Computed values

- amorphous Si38Se62: r2SCAN (remark: a learned potential made the glass) static dielectric constant 6.023
- Sb-Te-Se-In glass (27 at.% Te, 21 at.% Se and 12 at.% In, balance Sb): r2SCAN (remark: a learned potential made the glass) static dielectric constant 38.774